Computed values

| Formula | Space group | Functional | Remark | Formation energy [eV per atom] |
|---|---|---|---|---|
| Pb3SSe2 | Immm | revTPSS | doubtful: it includes the strain energy of another functional's geometry | -0.55 |
| SnGeS2Se2 | Pm | PBE+D3(BJ) | - | -0.33 |
| half-Heusler ZrPtSn | - | optB88-vdW | doubtful: it includes the strain energy of another functional's geometry | -0.97 |
| NiAl2 | #12 | LDA | doubtful: it includes the strain energy of another functional's geometry | -0.40 |